Simulation summary

crystal; case; functional; remark; isotropic ⁴³Ca hyperfine coupling a [MHz]; anisotropic ⁴³Ca hyperfine constant b (A∥ = a + 2b) [MHz]
2H-AlN; germanium–calcium defect pair (Ge_{Al}–Ca_{Al}), charge -1, spin 1/2, about C1 symmetry, nucleus: Ca with 5 N at 2.19 to 2.96 Å, part of the defect, 3.28 Å from the atom with the most spin; PBEsol on HSE06 geometries; "this charge is never the stable one; the isotropic part lacks core polarization"; -0.24; -0.12
wurtzite GaN; substitutional calcium on the gallium site (Ca_{Ga}), charge 0, spin 1/2, about Cs symmetry, nucleus: Ca with 4 N at 2.20 to 2.26 Å, part of the defect, 2.26 Å from the atom with the most spin; DD-PBE0 on HSE06 geometries; the isotropic part lacks core polarization; -5.72; -6.83